First-principles data

interstitial H near SiO₂ on polar Al₀.₂₅Ga₀.₇₅N faces (2.6 Å into Al₀.₂₅Ga₀.₇₅N from interface 2, N face (0001̄) of Al₀.₂₅Ga₀.₇₅N against SiO₂, bonded to 1 N at charge +1 and to 3 Al at charge -1) was studied in TASK (remark: one site in one model; shallow levels aren't counted; its depth differs with its charge), where its most stable defect charge state with the Fermi energy at the valence-band maximum of Al₀.₂₅Ga₀.₇₅N equals 1 e and its stable charge q at the Al₀.₂₅Ga₀.₇₅N conduction-band edge Fermi level position equals -1 e.
Within r²SCAN, a V_O–N complex near the Al₂O₃/Al₀.₂₅Ga₀.₇₅N(0001) interface (Al₂O₃/Al₀.₂₅Ga₀.₇₅N interface #2 (N-polar, (0001̄)), 1.1 Å on the amorphous Al₂O₃ side) (remark: one site in one model; shallow levels aren't counted) is found to have a most stable defect charge state with the Fermi energy at the valence-band maximum of Al₀.₂₅Ga₀.₇₅N of 1 e and a stable charge q at the Al₀.₂₅Ga₀.₇₅N conduction-band edge Fermi level position of -1 e.